Calculated properties

CaPd5Ga2 (Immm) by r2SCAN → V_zz(Ca) 1.35 ×10²¹ V/m², electric field gradient asymmetry η at the calcium nucleus 0.13, unsigned quadrupole coupling constant (QCC) of Ca 1.33 MHz, highest zero-field quadrupole resonance frequency of the Ca nuclei 0.285 MHz, V_zz(Ga) 4.83 ×10²¹ V/m², electric field gradient asymmetry η at the gallium nucleus 0.89
orthorhombic Ta4VRu3 (Pmmm) by r2SCAN → V_zz(V) -4.98 ×10²¹ V/m², electric field gradient asymmetry η at the vanadium nucleus 0.18, unsigned quadrupole coupling constant (QCC) of V 6.27 MHz, highest zero-field quadrupole resonance frequency of the V nuclei 1.34 MHz
monoclinic Zn5In (C2/m) by r2SCAN → V_zz(In) 19.8 ×10²¹ V/m², electric field gradient asymmetry η at the indium nucleus 0.15, unsigned quadrupole coupling constant (QCC) of In 370 MHz, highest zero-field quadrupole resonance frequency of the In nuclei 61.5 MHz
monoclinic SrRhCu (C2/m) by r2SCAN → V_zz(Sr) -7.69 ×10²¹ V/m², electric field gradient asymmetry η at the strontium nucleus 0.63, unsigned quadrupole coupling constant (QCC) of Sr 56.7 MHz, highest zero-field quadrupole resonance frequency of the Sr nuclei 9.14 MHz, V_zz(Rh) -3.13 ×10²¹ V/m², electric field gradient asymmetry η at the rhodium nucleus 0.62
monoclinic K2PuSnBr8 (P2/m) by r²SCAN+U → V_zz(K) -1.34 ×10²¹ V/m², electric field gradient asymmetry η at the potassium nucleus 0.78, unsigned quadrupole coupling constant (QCC) of K 1.95 MHz, highest zero-field quadrupole resonance frequency of the K nuclei 1.07 MHz, V_zz(Sn) -10.3 ×10²¹ V/m², electric field gradient asymmetry η at the tin nucleus 0.22
trigonal Li2Mg6Pd (P-3m1) by r2SCAN → V_zz(Li) 0.00 ×10²¹ V/m², V_zz(Pd) -0.23 ×10²¹ V/m², electric field gradient asymmetry η at the palladium nucleus 0.00, unsigned quadrupole coupling constant (QCC) of Pd 3.66 MHz, highest zero-field quadrupole resonance frequency of the Pd nuclei 1.10 MHz
tetragonal YAcCo4B4 (P4/mmm) by r2SCAN → V_zz(Y) -9.87 ×10²¹ V/m², electric field gradient asymmetry η at the yttrium nucleus 0.00, V_zz(Ac) -65.6 ×10²¹ V/m², electric field gradient asymmetry η at the actinium nucleus 0.00, V_zz(Co) 1.39 ×10²¹ V/m², electric field gradient asymmetry η at the cobalt nucleus 0.09
triclinic YPdF5 (P-1) by r2SCAN → V_zz(Y) 3.30 ×10²¹ V/m², electric field gradient asymmetry η at the yttrium nucleus 0.91
hexagonal La3MnWO6S3 (P6_3/m) by r2SCAN → V_zz(La) -4.24 ×10²¹ V/m², electric field gradient asymmetry η at the lanthanum nucleus 0.45, unsigned quadrupole coupling constant (QCC) of La 21.1 MHz, highest zero-field quadrupole resonance frequency of the La nuclei 4.43 MHz, V_zz(Mn) 0.84 ×10²¹ V/m², electric field gradient asymmetry η at the manganese nucleus 0.00
tetragonal AuTl2 (I4/mcm) by r2SCAN → V_zz(Tl) -6.85 ×10²¹ V/m², electric field gradient asymmetry η at the thallium nucleus 0.22
hexagonal ThCd2 (P6/mmm) by r2SCAN → V_zz(Th) 23.9 ×10²¹ V/m², electric field gradient asymmetry η at the thorium nucleus 0.00, unsigned quadrupole coupling constant (QCC) of Th 1801 MHz, highest zero-field quadrupole resonance frequency of the Th nuclei 540 MHz, V_zz(Cd) 5.63 ×10²¹ V/m², electric field gradient asymmetry η at the cadmium nucleus 0.00
hexagonal La3NiAl3Ge2 (P-62m) by r2SCAN → V_zz(Ge) -14.1 ×10²¹ V/m², electric field gradient asymmetry η at the germanium nucleus 0.01, unsigned quadrupole coupling constant (QCC) of Ge 66.6 MHz, highest zero-field quadrupole resonance frequency of the Ge nuclei 11.1 MHz
orthorhombic Cs2Ag2ZrSe4 (C222) by r²SCAN+rVV10 → V_zz(Cs) -3.49 ×10²¹ V/m², electric field gradient asymmetry η at the cesium nucleus 0.53, unsigned quadrupole coupling constant (QCC) of Cs 0.290 MHz, highest zero-field quadrupole resonance frequency of the Cs nuclei 0.060 MHz, V_zz(Zr) 0.136 ×10²¹ V/m², electric field gradient asymmetry η at the zirconium nucleus 0.74
monoclinic Pt8ZnB2 (C2/m) by r2SCAN → V_zz(Zn) 1.95 ×10²¹ V/m², electric field gradient asymmetry η at the zinc nucleus 0.05, unsigned quadrupole coupling constant (QCC) of Zn 5.74 MHz, highest zero-field quadrupole resonance frequency of the Zn nuclei 1.72 MHz, V_zz(B) 0.59 ×10²¹ V/m², electric field gradient asymmetry η at the boron nucleus 0.71
tetragonal SrTaRuAs2 (I-4m2) by r2SCAN → V_zz(Sr) -3.31 ×10²¹ V/m², electric field gradient asymmetry η at the strontium nucleus 0.00, unsigned quadrupole coupling constant (QCC) of Sr 24.4 MHz, highest zero-field quadrupole resonance frequency of the Sr nuclei 4.07 MHz, V_zz(Ta) 22.3 ×10²¹ V/m², electric field gradient asymmetry η at the tantalum nucleus 0.00
tetragonal YFeRuP2 (I-4m2) by r2SCAN → V_zz(Y) -3.50 ×10²¹ V/m², electric field gradient asymmetry η at the yttrium nucleus 0.00, V_zz(Fe) -1.87 ×10²¹ V/m², electric field gradient asymmetry η at the iron nucleus 0.00, V_zz(Ru) 1.17 ×10²¹ V/m², electric field gradient asymmetry η at the ruthenium nucleus 0.00
GaAs3O9 (Cc) by r2SCAN → V_zz(Ga) 0.73 ×10²¹ V/m², electric field gradient asymmetry η at the gallium nucleus 0.72, unsigned quadrupole coupling constant (QCC) of Ga 3.03 MHz, highest zero-field quadrupole resonance frequency of the Ga nuclei 1.64 MHz
tetragonal ScRh4Sn3 (I4/mmm) by r2SCAN → V_zz(Sc) -0.84 ×10²¹ V/m², electric field gradient asymmetry η at the scandium nucleus 0.00, unsigned quadrupole coupling constant (QCC) of Sc 4.44 MHz, highest zero-field quadrupole resonance frequency of the Sc nuclei 0.952 MHz, V_zz(Rh) -0.61 ×10²¹ V/m², electric field gradient asymmetry η at the rhodium nucleus 0.67
MgWB4 (P6/mmm) by r2SCAN → V_zz(B) 0.68 ×10²¹ V/m², electric field gradient asymmetry η at the boron nucleus 0.00, unsigned quadrupole coupling constant (QCC) of B 0.667 MHz, highest zero-field quadrupole resonance frequency of the B nuclei 0.333 MHz
tetragonal Mg4ZrPt5 (P4/mmm) by r2SCAN → V_zz(Zr) -4.37 ×10²¹ V/m², electric field gradient asymmetry η at the zirconium nucleus 0.00, unsigned quadrupole coupling constant (QCC) of Zr 18.6 MHz, highest zero-field quadrupole resonance frequency of the Zr nuclei 5.58 MHz
monoclinic ZnWO4 (C2/c) by r²SCAN+rVV10 → V_zz(Zn) 6.98 ×10²¹ V/m², electric field gradient asymmetry η at the zinc nucleus 0.47, unsigned quadrupole coupling constant (QCC) of Zn 20.6 MHz, highest zero-field quadrupole resonance frequency of the Zn nuclei 5.93 MHz, V_zz(W) 26.9 ×10²¹ V/m², electric field gradient asymmetry η at the tungsten nucleus 0.66
Fe16SiC4 (C2/m) by r2SCAN → V_zz(Si) 1.38 ×10²¹ V/m², electric field gradient asymmetry η at the silicon nucleus 0.42, V_zz(C) 1.18 ×10²¹ V/m², electric field gradient asymmetry η at the carbon nucleus 0.17
orthorhombic Fe2Se (Cmcm) by r²SCAN+rVV10 → V_zz(Se) 11.7 ×10²¹ V/m², electric field gradient asymmetry η at the selenium nucleus 0.95
ScHfZr4Ge4 (P4/m) by r2SCAN → V_zz(Sc) 0.26 ×10²¹ V/m², electric field gradient asymmetry η at the scandium nucleus 0.00, unsigned quadrupole coupling constant (QCC) of Sc 1.37 MHz, highest zero-field quadrupole resonance frequency of the Sc nuclei 0.293 MHz, V_zz(Hf) -0.32 ×10²¹ V/m², electric field gradient asymmetry η at the hafnium nucleus 0.00
trigonal NaAgPuBr6 (P-31c) by r²SCAN+U → V_zz(Br) 15.4 ×10²¹ V/m², electric field gradient asymmetry η at the bromine nucleus 0.73, unsigned quadrupole coupling constant (QCC) of Br 115 MHz, highest zero-field quadrupole resonance frequency of the Br nuclei 62.4 MHz
NbWMo (P3m1) by r2SCAN → V_zz(Mo) 0.00 ×10²¹ V/m²
rhombohedral SrCeAsP (R3m) by r²SCAN+rVV10 → V_zz(Sr) -2.03 ×10²¹ V/m², electric field gradient asymmetry η at the strontium nucleus 0.00, unsigned quadrupole coupling constant (QCC) of Sr 15.0 MHz, highest zero-field quadrupole resonance frequency of the Sr nuclei 2.49 MHz, V_zz(As) 1.50 ×10²¹ V/m², electric field gradient asymmetry η at the arsenic nucleus 0.00
hexagonal YZnGa (P-6m2) by r2SCAN → V_zz(Ga) 7.17 ×10²¹ V/m², electric field gradient asymmetry η at the gallium nucleus 0.00, unsigned quadrupole coupling constant (QCC) of Ga 29.7 MHz, highest zero-field quadrupole resonance frequency of the Ga nuclei 14.8 MHz
orthorhombic Sc6Ru5Sb (Immm) by r2SCAN → V_zz(Sb) -2.17 ×10²¹ V/m², electric field gradient asymmetry η at the antimony nucleus 0.67, unsigned quadrupole coupling constant (QCC) of Sb 28.5 MHz, highest zero-field quadrupole resonance frequency of the Sb nuclei 7.95 MHz
CaNi5Sn (Pnma) by r2SCAN → V_zz(Ca) 1.31 ×10²¹ V/m², electric field gradient asymmetry η at the calcium nucleus 0.32, unsigned quadrupole coupling constant (QCC) of Ca 1.29 MHz, highest zero-field quadrupole resonance frequency of the Ca nuclei 0.273 MHz, V_zz(Sn) -6.81 ×10²¹ V/m², electric field gradient asymmetry η at the tin nucleus 0.80
trigonal Ag5In2O6 (P-31m) by r2SCAN → V_zz(In) 1.43 ×10²¹ V/m², electric field gradient asymmetry η at the indium nucleus 0.00, unsigned quadrupole coupling constant (QCC) of In 26.7 MHz, highest zero-field quadrupole resonance frequency of the In nuclei 4.45 MHz, V_zz(O) 5.75 ×10²¹ V/m², electric field gradient asymmetry η at the oxygen nucleus 0.02
tetragonal Ca3Ag2In (P4/mmm) by r2SCAN → V_zz(In) -11.5 ×10²¹ V/m², electric field gradient asymmetry η at the indium nucleus 0.00, unsigned quadrupole coupling constant (QCC) of In 214 MHz, highest zero-field quadrupole resonance frequency of the In nuclei 35.6 MHz